According to r²SCAN, V3MoRh4 [Pmma, no. 51] has a calculated band gap of 0.00 eV.
According to r²SCAN, MgAg4Al3 [C2/m, no. 12] has a resistivity times mean free path along worst axis of 24.6 ×10⁻¹⁶ Ω m².
At the r²SCAN level, RbGeIO6 [P312, no. 149] shows a field gradient Vzz (Rb) of -7.70 ×10²¹ V/m², a field gradient's asymmetry (Rb) of 0.00, a quadrupole coupling size (Rb) of 24.9 MHz, a highest NQR line (Rb) of 12.4 MHz, a field gradient Vzz (Ge) of 1.46 ×10²¹ V/m² and a field gradient's asymmetry (Ge) of 0.00.
According to r²SCAN, the 99Ru Mössbauer spectrum of Hf2RuPd [Fm-3m] has an isomer shift against Ru metal (Ru) of 0.19 mm/s and a quadrupole coupling (Ru) of 0.00 mm/s.